Compound & Case & Functional & Remark & Zero-point correction to the apparent activation barrier, measured from the separated reactants [eV] \\
\hline
Si(100)-(2×1):Cl with one Cl on each dimer atom & etch step (*Ge)2(*SiCl)SiCl + Cl(g) → (*Ge)(*SiCl)SiCl2 + *Ge• (Cl• breaking the Si-Ge back bond, from the Si side; Ge in place of two of the site's Si neighbours), 1.18 nm² cell & r2SCAN+rVV10 & the saddle covers only part of the step; the saddle may be that of another motion; without the halogen atom's spin-orbit coupling & 0.01 \\